Calculated properties

harmonic transition-state theory on rev-vdW-DF2 run on Ru–F bond scission in RuF* to give Ru* and F* on Si-modified Ru(0001) (15.7 Si adatoms per nm²), slab cell with a surface area of 1.02 nm² (remark: this method missed its lab check on clean surfaces' barriers; the barrier may be too high, as the path starts above the reactants' lowest state; the saddle has no imaginary mode on a rigid slab; the layer is metastable; an earlier saddle may be higher) finished: log10 of the forward rate constant in s⁻¹ (200 °C) = 6.2, log10 of the forward rate constant in s⁻¹ (300 °C) = 7.2, log10 of the forward rate constant in s⁻¹ (400 °C) = 8.0, log10 of the backward rate constant in s⁻¹ (300 °C, per site at unit coverages) = 7.4
DD-r²SCAN run on β-silicon nitride, rhodium interstitial (Rh_i), net spin moment: 0 μB for charge -1, 1 μB for charge -2 (remark: one charge is never the lowest (negative U)) finished: transition level above valence band (-1/-2) = 6.22 eV, transition level below conduction band (-1/-2) = 0.73 eV
ωB97X-D3(BJ) run on gaseous GaMe2I⁺, doublet, cation of: iododimethylgallium finished: zero-point energy = 1.988 eV
optB88-vdW//r²SCAN+rVV10 run on pristine Cu(111), SiH2I2 adsorbed on a full inhibitor layer of butanethiol (bound by BuSH → C4H9S* + ½ H2; 6.1 per nm²), in-plane cell area 1.48 nm² (remark: not checked against measurements) finished: molecular adsorption energy (negative if bound) = -0.43 eV
HSE06 on r²SCAN geometries run on interstitial Mo in a-Si:H with 10 at.% H, average of the lowest-energy sites of the cells (remark: not checked against measurements; a learned potential made the glass; charge or spin leaves the guest in some cells; an electronic state is unsure) finished: transition level above valence band (+2/+1) = 0.39 eV, transition level above valence band (+1/0) = 0.60 eV
rev-vdW-DF2 run on OH adsorbed on N/Ti-terminated TiN(100), slab cell with a surface area of 1.07 nm² finished: work function (0.9 per nm²) = 3.42 eV, mean Bader charge per adsorbate (0.9 per nm²) = -0.60 e, work function (3.7 per nm²) = 4.47 eV, mean Bader charge per adsorbate (3.7 per nm²) = -0.55 e, work function (5.6 per nm²) = 4.80 eV, mean Bader charge per adsorbate (5.6 per nm²) = -0.54 e
transition-state theory on PBE0-D3(BJ) run on gas-phase reaction Rh(hfac)(cod) + H2 → RhH(cod) + Hhfac, cod: 1,5-cyclooctadiene, hfac: hexafluoroacetylacetonato (remark: not checked against measurements; the saddle lies below the separated products; oxidative addition wasn't searched) finished: log10 of the rate per molecule in s⁻¹ under 100 Pa of the co-reactant (200 °C) = -9.9, log10 of the rate per molecule in s⁻¹ under 100 Pa of the co-reactant (300 °C) = -6.2, log10 of the rate per molecule in s⁻¹ under 100 Pa of the co-reactant (400 °C) = -3.6
rev-vdW-DF2 run on the reaction CHNH2* → NH2* + CH* on Al/Co-terminated CoAl(110) (remark: not checked against measurements) finished: reaction energy (each species adsorbed separately) = -0.62 eV
DD-PBE0 on HSE06 geometries run on diamond cubic Si (space group Fd-3m), Sn on Si's site next to a vacancy of Si, charge -1, spin 1/2, about C2h symmetry, nucleus: Sn with 6 Si at 2.81 to 2.84 Å, part of the defect, 2.84 Å from the atom with the most spin (remark: sensitive to the k-mesh) finished: net spin on the atom (in its Voronoi cell) = 0.004 electrons
ωB97M-V//PBE0-D3(BJ) run on gas-phase reaction GeH3(OH) → GeH2 + H2O (remark: not checked against measurements) finished: activation enthalpy at 298 K (one step) = 241.7 kJ/mol, Gibbs energy of activation at 298 K and 1 bar (one step) = 241 kJ/mol, Gibbs energy of activation at 500 K and 1 bar (one step) = 240 kJ/mol, Gibbs energy of activation at 700 K and 1 bar (one step) = 240 kJ/mol
r²SCAN+rVV10 run on 6-cation-layer rutile (P42/mnm) SnO2(100) slab in vacuum, 2×1 cell, with 1 × (O replaced by 2 F) on each face per 30 Å² cell (remark: not checked against measurements; the k-mesh can miss a band edge) finished: ionisation energy (mean of both faces) = 9.02 eV, electron affinity (mean of both faces) = 7.02 eV, calculated band gap (counting any surface states) = 2.00 eV
B2GP-PLYP-D3(BJ)//ωB97X-D3(BJ) run on gas-phase dissociative ionization e⁻ + Si(NMe2)2(OMe) → Si(NMe2)(OMe) + NMe2⁺ + 2 e⁻ (remark: not checked against measurements; a ground state's spin is unsure; the ion is taken intact, though it has a lower isomer) finished: thermochemical threshold energy at 0 K = 10.70 eV
r²SCAN ΔSCF run on zinc-blende GaAs (space group F-43m), Sn on As's site, charge -1, atom: Sn with 4 Ga at 2.53 to 2.54 Å, part of the defect (remark: such values missed their lab check, which had only other elements; one k-point can split like atoms by about 0.3 eV) finished: core-level Sn 3d binding-energy shift (relative to Sn on Ga's site at charge +1) = -2.44 eV, initial-state part of the Sn 3d shift (relative to Sn on Ga's site at charge +1) = -2.29 eV, final-state (screening) part of the Sn 3d shift (relative to Sn on Ga's site at charge +1) = -0.15 eV
ωB97X-D3(BJ) run on transition state of the gas-phase protolysis Ir(EtCp)(chd) + HI → Ir(chd)I + EtCpH, singlet path; EtCpH: 1-ethylcyclopentadiene, chd: 1,3-cyclohexadiene finished: H-C distance (forming bond) = 1.16 Å, H-C Mayer bond order (forming bond) = 0.76
optB88-vdW//rev-vdW-DF2 run on reaction SiH2Cl2* → SiH2Cl* + Cl* on Ni/Si-terminated NiSi(111) precovered with 1.9 acac per nm², 1.54 nm² cell, acac: acetylacetonate (remark: the same calculation in rev-vdW-DF2 missed its lab check on clean surfaces' barriers) finished: activation barrier from the adsorbed reactant = 0.13 eV, reverse activation barrier from the separately adsorbed products = 1.20 eV, energy of the transition state relative to the gas-phase reactant = -0.34 eV
transition-state theory on rev-vdW-DF2//r²SCAN+rVV10 run on amorphous SiO2 with 4.1 OH per nm², reaction O-H* + MoO2Cl2 → O-MoO2Cl* + HCl at a full inhibitor layer of tris(dimethylamino)(methyl)silane (bound by SiMe(NMe2)3 + H* → SiC5H15N2* + C2H7N; 1.4 per nm²), 1.45 nm² cell, gas at 10 Pa (remark: not checked against measurements; one patch of a glass that a learned potential made; the slab has a lower form; with estimated vibrations) finished: log10 of the net rate per site in s⁻¹, ignoring competing reactions (250 °C) = -2.8, log10 of the net rate per site in s⁻¹, ignoring competing reactions (400 °C) = -2.5, log10 of the net rate per site in s⁻¹, ignoring competing reactions (550 °C) = -2.3
transition-state theory on optB88-vdW//r²SCAN+rVV10 run on pristine W(110), reaction [C6H5N]H* + Hf(MeCp)2Me(OMe) → [C6H5N]Hf(MeCp)2(OMe)* + CH4 (Hf(MeCp)2Me(OMe) = methoxo(methyl)bis(methylcyclopentadienyl)hafnium) at a full inhibitor layer of aniline (bound by aniline → C6H6N* + ½ H2; 2.0 per nm²), 1.48 nm² periodic slab, gas held at 10 Pa (remark: not checked against measurements; a spectator ligand has slipped on or left its metal; with estimated vibrations) finished: log10 of the net rate per site in s⁻¹, ignoring competing reactions (150 °C) = -4.4, log10 of the net rate per site in s⁻¹, ignoring competing reactions (250 °C) = -4.4, log10 of the net rate per site in s⁻¹, ignoring competing reactions (350 °C) = -4.3
HSE06 (relaxed in HSE06) run on interstitial O2 molecule in 3:2:1 amorphous In-Ga-Zn oxide (ratio In:Ga:Zn), at the edge of a void, settling at charge 0 as a triplet O2 molecule attached by a 2.63 Å O–In bond, the remaining O having zero metal coordination (remark: a learned potential made the glass; not checked against measurements, and a related check on crystals missed; one site in one model) finished: transition level below conduction band (0/-2) = 0.63 eV, transition level below conduction band (0/-1) = 1.06 eV, transition level below conduction band (-1/-2) = 0.21 eV
r2SCAN run on hydrogen interstitial near the heterointerface of an amorphous SiO2 film on amorphous InGaZnO4, host a-InGaZnO4, depth from interface 1: 0.9 Å, bonded neighbors: 1 O at q = +1, 2 Ga at q = -1 (remark: one site in one model; the same calculation in HSE06 missed its lab check) finished: effective correlation energy U (charge 0) = -3.80 eV
RPBE-D3//r²SCAN+rVV10 run on CF3 on am-HfO2 with a surface OH concentration of 6.7×10¹⁴ cm⁻², associative (non-dissociative) adsorption at 0.84 nm⁻² (remark: not checked against measurements; one small patch, and a learned potential made the glass) finished: adsorption energy (negative if bound) = -0.12 eV
r²SCAN+rVV10 run on B2H6 adsorbed on the clean α-Al2O3(0001) surface, associative (non-dissociative) adsorption at 0.73 nm⁻² finished: net Bader charge on the adsorbate = -0.03 e, vacuum level shift on adsorption = -0.25 eV
HSE06 on r²SCAN+rVV10 geometries run on (In, Nb) co-doped monoclinic HfO2 (P21/c) with 12.5% In and 12.5% Nb on the cation sites, cell and ions relaxed to zero stress, single Hf24In4Nb4O64 SQS cell (remark: not checked against measurements) finished: energy relative to the polar Pca21 phase = -54.4 meV per formula unit
PBE0-D3(BJ)//ωB97X-D3(BJ) run on gas-phase reaction Ni(allyl)Cp + Si2H6 → NiHCp + CH2CHCH2SiH2SiH3 (remark: not checked against measurements) finished: reaction enthalpy at 298 K = 93.0 kJ/mol
r²SCAN+rVV10//rev-vdW-DF2 run on Ta((CH3)3CN)(N(CH3)2) adsorbed on Si-terminated TaSi2(10-12) (remark: the same calculation in rev-vdW-DF2 missed its lab check) finished: formation energy (against Ta(s), CH4(g), NH3(g) and H2(g)) = 2.37 eV